Simulation summary

Within LDA, Ba3SrBi2 (space group Immm) (+1.5% biaxial strain in the (010) plane, other dimensions held) is found to have a DOS within ~0.2 eV of EF of 0.352 states/eV per atom. Within PW91, SnGeO4 (space group Cmmm) (+4.5% uniaxial strain along [100]) is found to have a calculated smallest valence-to-conduction band gap at the same k-point of 0.738 eV.